First-principles data

vdW-DF-cx predicts that rutile ruthenium(IV) oxide has an energy of formation of -1.13 eV/atom. In the lab, it shows a formation enthalpy of -305 kJ/mol (tetragonal, 298 K).

r²SCAN+U predicts that Ti₂MgO₄ in #76 has an energy of formation of -3.13 eV/atom.

r2SCAN meta-GGA gives FeMnB₂ in #38 an energy of formation of -0.39 eV/atom.

HSE06+D3 predicts that aluminum monosulfide in #166 has an energy of formation of -0.96 eV/atom.

r²SCAN+D4 gives ZnN₂H₄Te in #1 (treated as non-magnetic) an energy of formation of -0.24 eV/atom.

r2SCAN meta-GGA predicts that Cu2InBS4 in I-42m has an energy of formation of -0.52 eV/atom.

DFT (PBEsol) predicts that Heusler SnHfNi₂ has an energy of formation of -0.53 eV/atom.

r2SCAN meta-GGA predicts that GeV₄Se₈ in #119 has an energy of formation of -0.84 eV/atom.

HSE06 hybrid DFT predicts that chalcopyrite zinc tin phosphide has an energy of formation of -0.26 eV/atom. Experiment gives it a formation enthalpy of -86.6 kJ/mol.

vdW-DF3-opt2 gives Pb₂HgSb₂ in #166 an energy of formation of 0.08 eV/atom.

r2SCAN meta-GGA predicts that BaGd2O4 in Pnma has an energy of formation of -3.48 eV/atom.

DFT (PBEsol) gives FeHoC₂ in #38 an energy of formation of -0.35 eV/atom.

r2SCAN meta-GGA gives IrTe2 in C2/m an energy of formation of -0.34 eV/atom.

r²SCAN+rVV10 predicts that KNbCl6 in C2/c has an energy of formation of -1.80 eV/atom.

r2SCAN meta-GGA predicts that YInO3 in Ibca has an energy of formation of -2.82 eV/atom.

r2SCAN meta-GGA predicts that Al3BC3 in P63/mmc has an energy of formation of -0.21 eV/atom.

r2SCAN meta-GGA gives strontium germanate in #2 an energy of formation of -2.51 eV/atom.

HSE06 hybrid DFT predicts that Bi₂Cs₂O₅ in #1 has an energy of formation of -1.15 eV/atom.

r²SCAN+U predicts that Cr₂ScTlO₈ in #164 has an energy of formation of -2.11 eV/atom.

r2SCAN meta-GGA predicts that InZr₄N₂ in #194 has an energy of formation of -1.28 eV/atom.

r²SCAN+U gives copper molybdate-III in #2 an energy of formation of -1.56 eV/atom. As measured, it has a formation enthalpy of -225 kcal/mol (298 K).

r²SCAN+rVV10 predicts that Cs3PdF5 in P4/mbm has an energy of formation of -2.53 eV/atom.

r2SCAN meta-GGA predicts that GaFe₃Si₂ in #191 has an energy of formation of -0.21 eV/atom.

r2SCAN meta-GGA predicts that GaIn₂Ba₈ in #2 has an energy of formation of -0.33 eV/atom.

r2SCAN meta-GGA predicts that PdCuO₂ in #47 has an energy of formation of -0.66 eV/atom.

r2SCAN meta-GGA predicts that ε-Al₈Fe₅ has an energy of formation of -0.21 eV/atom.

PBE0 gives scheelite-type BiLiF₄ an energy of formation of -2.68 eV/atom.

r2SCAN meta-GGA predicts that LGSe in #33 has an energy of formation of -1.05 eV/atom.

optB86b-vdW predicts that silicon monoselenide in #62 has an energy of formation of -0.15 eV/atom.

r2SCAN meta-GGA gives ZnLi₂Se₂ in #156 an energy of formation of -1.16 eV/atom.

r2SCAN meta-GGA predicts that InLiGe₂O₆ in #15 has an energy of formation of -1.93 eV/atom.

r²SCAN+rVV10 gives Sc4SbTe4 in I4/m an energy of formation of -1.30 eV/atom.